Simulation summary

Zr2Pt2SnSi [R3m] by DFT (PBEsol) → GH 67.63 GPa, VRH-averaged elastic modulus E 177.3 GPa, elastic constant C11 251.1 GPa, elastic constant C12 112.4 GPa, elastic constant C13 104.6 GPa, elastic constant C33 262.0 GPa
Ti2Ir2SiGe [P-6m2] by PET-MAD-S 1.6 (machine-learned potential) → GH 64.27 GPa, VRH-averaged elastic modulus E 171.1 GPa, elastic constant C11 319.8 GPa, elastic constant C12 219.6 GPa, elastic constant C13 52.74 GPa, elastic constant C33 279.5 GPa
Co4PdPt5Ni2 [P1] by SevenNet-l3i5 (machine-learned potential) → GH 65.85 GPa, VRH-averaged elastic modulus E 179.6 GPa, Γ-point frequency of the computational cell's topmost phonon branch 277.9 1/cm, Poisson's ratio (Voigt–Reuss–Hill average) 0.363, aggregate compressional wave velocity VP 4.567 km/s, vt (polycrystal) 2.115 km/s
Ca2CuGe2 [C2/m] by PET-OMAD-S (machine-learned potential) → GH 40.48 GPa, VRH-averaged elastic modulus E 98.62 GPa, Poisson's ratio (Voigt–Reuss–Hill average) 0.218, aggregate compressional wave velocity VP 4.916 km/s, vt (polycrystal) 2.951 km/s, θD^el 354.3 K
CsThS2F [P21/m] by DFT (PBEsol) → GH 10.41 GPa, VRH-averaged elastic modulus E 27.54 GPa, Poisson's ratio (Voigt–Reuss–Hill average) 0.322, aggregate compressional wave velocity VP 2.861 km/s, vt (polycrystal) 1.466 km/s
MgCdSSe [Cm] by PET-OMAD-S (machine-learned potential) → GH 14.85 GPa, VRH-averaged elastic modulus E 40.72 GPa, Poisson's ratio (Voigt–Reuss–Hill average) 0.371, aggregate compressional wave velocity VP 4.218 km/s, vt (polycrystal) 1.913 km/s, θD^el 218.6 K
Cd4Zn4Te3S5 [Cm] by PET-MAD-S 1.6+D3(BJ) (machine-learned potential) → GH 19.59 GPa, VRH-averaged elastic modulus E 52.72 GPa, Γ-point frequency of the computational cell's topmost phonon branch 312.1 1/cm, mixing enthalpy with respect to P3m1 CdZnTe2 and P3m1 CdZnS2 33.56 meV/atom, Poisson's ratio (Voigt–Reuss–Hill average) 0.346, aggregate compressional wave velocity VP 4.009 km/s
Zn3Sb2O6 [P21/c] by r2SCAN meta-GGA → GH 17.55 GPa, VRH-averaged elastic modulus E 42.20 GPa, Γ-point frequency of the computational cell's topmost phonon branch 753.6 1/cm, Poisson's ratio (Voigt–Reuss–Hill average) 0.203, aggregate compressional wave velocity VP 3.075 km/s, vt (polycrystal) 1.878 km/s
Cs2IrCl4I2 [I4/mmm] by MACE-MPA-0 (machine-learned potential) (remark: doubtful: it relaxed to a cell whose proportions differ from the given one's by over 8%) → GH 4.74 GPa, VRH-averaged elastic modulus E 12.14 GPa, elastic constant C11 18.85 GPa, elastic constant C12 6.37 GPa, elastic constant C13 5.49 GPa, elastic constant C33 12.47 GPa
YAgTeS [Cmm2] by PET-OMat-S (machine-learned potential) → GH 17.01 GPa, VRH-averaged elastic modulus E 45.79 GPa, Γ-point frequency of the computational cell's topmost phonon branch 280.2 1/cm, mixing enthalpy with respect to P-421m YAgS2 and P-421m YAgTe2 35.37 meV/atom, Poisson's ratio (Voigt–Reuss–Hill average) 0.346, aggregate compressional wave velocity VP 3.533 km/s
CaHfV2O8 [I-4m2] by DFT (PBEsol) → GH 56.56 GPa, VRH-averaged elastic modulus E 150.8 GPa, elastic constant C11 269.3 GPa, elastic constant C12 57.48 GPa, elastic constant C13 92.61 GPa
Sr5Sn2 [C2/c] by PET-OMat-S (machine-learned potential) → GH 8.03 GPa, VRH-averaged elastic modulus E 21.26 GPa, Poisson's ratio (Voigt–Reuss–Hill average) 0.323, aggregate compressional wave velocity VP 2.869 km/s, vt (polycrystal) 1.466 km/s, θD^el 139.7 K
Al5GaNP3As2 [Pm] by GFN1-xTB (tight binding) → GH 33.11 GPa, VRH-averaged elastic modulus E 85.69 GPa, Γ-point frequency of the computational cell's topmost phonon branch 443.8 1/cm, mixing enthalpy with respect to Pm Ga6NP3As2 and Pm Al6NP3As2 -13.72 meV/atom, Poisson's ratio (Voigt–Reuss–Hill average) 0.294, HV (empirical estimate) 5.000 GPa
Cd3ZnSe3Te [Cm] by Stillinger-Weber (force field) → GH 28.48 GPa, VRH-averaged elastic modulus E 72.84 GPa, Poisson's ratio (Voigt–Reuss–Hill average) 0.279, aggregate compressional wave velocity VP 4.028 km/s, vt (polycrystal) 2.231 km/s, θD^el 244.2 K
Ba2SrO3 [Immm] by r2SCAN meta-GGA → GH 42.31 GPa, VRH-averaged elastic modulus E 107.9 GPa, Poisson's ratio (Voigt–Reuss–Hill average) 0.275, aggregate compressional wave velocity VP 4.891 km/s, vt (polycrystal) 2.724 km/s, θD^el 333.2 K
Sb6Se6TeS2 [Cm] by MACE-MPA-0+D3(BJ) (machine-learned potential) → GH 14.61 GPa, VRH-averaged elastic modulus E 38.18 GPa, Γ-point frequency of the computational cell's topmost phonon branch 238.8 1/cm, mixing enthalpy with respect to R3m Sb2Se2Te and R3m Sb2Se2S 7.249 meV/atom, Poisson's ratio (Voigt–Reuss–Hill average) 0.306
LiNbIrAl [F-43m] by MACE-MPA-0+D3(BJ) (machine-learned potential) → GH 103.4 GPa, VRH-averaged elastic modulus E 263.4 GPa, elastic constant C11 279.2 GPa, elastic constant C12 151.5 GPa, elastic constant C44 142.8 GPa, Poisson's ratio (Voigt–Reuss–Hill average) 0.274
CaMg11Pd [C2/m] by PET-OMAD-S (machine-learned potential) → GH 21.43 GPa, VRH-averaged elastic modulus E 54.39 GPa, Poisson's ratio (Voigt–Reuss–Hill average) 0.269
rock-salt CaSe [Fm-3m] by PET-MAD-S 1.6 (machine-learned potential) → GH 34.92 GPa, VRH-averaged elastic modulus E 85.35 GPa, elastic constant C11 112.8 GPa, elastic constant C12 20.33 GPa, elastic constant C44 28.91 GPa, Poisson's ratio (Voigt–Reuss–Hill average) 0.222
TiMnAl2 [P4/mmm] by PET-OMat-S (machine-learned potential) → GH 75.98 GPa, VRH-averaged elastic modulus E 187.4 GPa, elastic constant C11 225.6 GPa, elastic constant C12 45.22 GPa, elastic constant C13 89.69 GPa, elastic constant C33 155.0 GPa
Sr2Ca4SeTe5 [C2/m] by PET-MAD-S 1.6+D3(BJ) (machine-learned potential) → GH 25.82 GPa, VRH-averaged elastic modulus E 63.98 GPa, Γ-point frequency of the computational cell's topmost phonon branch 214.6 1/cm, mixing enthalpy with respect to C2/m Sr6SeTe5 and C2/m Ca6SeTe5 8.149 meV/atom, Poisson's ratio (Voigt–Reuss–Hill average) 0.239, aggregate compressional wave velocity VP 4.088 km/s
ZrTa4C3 [P63/mmc] by MACE-MPA-0 (machine-learned potential) → GH 65.62 GPa, VRH-averaged elastic modulus E 180.7 GPa, elastic constant C11 396.3 GPa, elastic constant C12 225.6 GPa, elastic constant C13 147.7 GPa, elastic constant C33 373.1 GPa
BaSrLi2Bi2Te6 [Pm] by MACE-MPA-0 (machine-learned potential) → GH 14.35 GPa, VRH-averaged elastic modulus E 36.61 GPa, Γ-point frequency of the computational cell's topmost phonon branch 319.9 1/cm, mixing enthalpy with respect to P21/m BaLiBiTe3 and P21/m SrLiBiTe3 2.533 meV/atom, Poisson's ratio (Voigt–Reuss–Hill average) 0.275, aggregate compressional wave velocity VP 2.853 km/s
Fe4Co3PtNi2 [P4mm] by MACE-MPA-0 (machine-learned potential) → GH 67.06 GPa, VRH-averaged elastic modulus E 180.1 GPa, elastic constant C11 223.1 GPa, elastic constant C12 168.4 GPa, elastic constant C13 178.1 GPa, elastic constant C33 226.6 GPa